First-principles data

When the reaction Cu(hfac)(vtms)(g) + 1/2 CH3CH(CH3)OH(g) → Cu(s) + Hhfac(g) + vtms(g) + 1/2 CH3C(CH3)O(g) (Hhfac: hexafluoroacetylacetone (enol), hfac: hexafluoroacetylacetonate, vtms: vinyltrimethylsilane, SiC5H12) is calculated with ωB97M(2) with measured sublimation enthalpies (remark: the same calculation in ωB97M-V missed its lab check), the ΔH_r at 298 K is 0.69 eV.